DFT results

Within BEEF-vdW, a neutral vacant La site in La$_2$Ir$_4$GaAs$_3$ in P$\bar{4}$m2 (30-atom cell) is found to have a density of states within about 0.4 eV of the Fermi level of 0.566 states/eV per atom.
IrCu$_3$ in P6$_3$/mmc was studied in r2SCAN-L, where its density of states within about 0.4 eV of the Fermi level equals 0.884 states/eV per atom.
Within DFT (LDA), MoAl$_5$ in R$\bar{3}$c is found to have a density of states within about 0.4 eV of the Fermi level of 0.276 states/eV per atom.
Pt incorporated on the Au sublattice (site 1 of 3) in AuSnSb in R3 (1 in 12) was studied in r2SCAN-L, where its density of states within about 0.4 eV of the Fermi level equals 0.487 states/eV per atom.
Within r2SCAN+SOC, Pb incorporated on the Sb sublattice in half-Heusler TiNiSb (1 in 8) is found to have a density of states within about 0.4 eV of the Fermi level of 1.092 states/eV per atom.
Within DFT-r2SCAN, ordered Ba$_{0.5}$Ca$_{0.5}$PtGa in P$\bar{3}$m1 is found to have a density of states within about 0.4 eV of the Fermi level of 0.554 states/eV per atom.
A neutral vacant Ga site (next to 8 Ga and 4 Sc) in ScHfGa$_6$ in P4/mmm (32-atom cell) was studied in r2SCAN+SOC, where its density of states within about 0.4 eV of the Fermi level equals 0.316 states/eV per atom.
Within DFT-r2SCAN, a neutral In vacancy in InCoSb in F-43m (24-atom cell) is found to have a density of states within about 0.4 eV of the Fermi level of 0.781 states/eV per atom.
Within HISS, F incorporated on the O sublattice in Sr$_2$TiOsO$_6$ in Fm$\bar{3}$m (1 in 18) (remark: doubtful: the cells may be in different spin or electronic states, so their differences needn't come from the stated change) is found to have a density of states within about 0.4 eV of the Fermi level of 0.115 states/eV per atom.
Within SOGGA11, Sr$_2$Ir$_2$O$_7$ in Fd$\bar{3}$m is found to have a density of states within about 0.4 eV of the Fermi level of 0.770 states/eV per atom and a largest spin moment on one atom of 0.001 μB.
Within AM05, a neutral Mo vacancy (next to 5 Al and 9 Mo) in Mo4Al3 in I4/mmm (35-atom cell) is found to have a density of states within about 0.4 eV of the Fermi level of 0.514 states/eV per atom.
Pd$_8$BiP$_3$ in Cm was studied in DFT-r2SCAN, where its density of states within about 0.4 eV of the Fermi level equals 0.343 states/eV per atom.
Within SOGGA, 9M-BaIrO$_3$ is found to have a density of states within about 0.4 eV of the Fermi level of 0.474 states/eV per atom, a spin polarisation near the Fermi level of -10.57 % and a largest spin moment on one atom of 0.567 μB.
Within r2SCAN+SOC, Zn substituting for Cu in BaMgCu2Si2 in P-3m1 (5.56% Zn) is found to have a density of states within about 0.4 eV of the Fermi level of 0.426 states/eV per atom.
Within DFT-r2SCAN, a neutral Ga-on-Zr antisite (6-fold site) in Zr4GaC3 in P63/mmc (48-atom cell) is found to have a density of states within about 0.4 eV of the Fermi level of 0.222 states/eV per atom.
Within DFT-PBEsol, Er substituting for Sc in Sc2NbPt9 in P4/mmm (1 in 4) (remark: doubtful) is found to have a density of states within about 0.4 eV of the Fermi level of 0.638 states/eV per atom.
CrHfCN in P3m1 was studied in DFT-r2SCAN (remark: doubtful), where its density of states within about 0.4 eV of the Fermi level equals 0.217 states/eV per atom and its spin polarisation near the Fermi level equals 51.41 %.
Within DFT-r2SCAN, Au$_2$GaTe$_3$ in Cc is found to have a density of states within about 0.4 eV of the Fermi level of 0.381 states/eV per atom.
Within DFT-HSE06, Si incorporated on the Al sublattice (site 4 of 4) in Ta$_2$NbAl$_9$ in I4/mmm (1 in 36) is found to have a density of states within about 0.4 eV of the Fermi level of 0.112 states/eV per atom.
Cu substituting for Ni in Ta2NiAl3 in R-3m (1 in 4) was studied in r2SCAN+SOC, where its density of states within about 0.4 eV of the Fermi level equals 0.457 states/eV per atom.
Within r2SCAN+D3(BJ), TaW$_2$SnS$_8$ in Cm is found to have a density of states within about 0.4 eV of the Fermi level of 0.261 states/eV per atom.
Within DFT-HSE06, Hf substituting for Sc (next to 1 Cu and 7 Pd) in Sc3Pd2Cu in P-3m1 (1 in 18) is found to have a density of states within about 0.4 eV of the Fermi level of 0.532 states/eV per atom.
Within AM05, PdCu$_4$In in F$\bar{4}$3m is found to have a density of states within about 0.4 eV of the Fermi level of 0.366 states/eV per atom.
Se incorporated on the P sublattice in rocksalt ScP (1 in 27) was studied in DFT (LDA), where its density of states within about 0.4 eV of the Fermi level equals 0.150 states/eV per atom.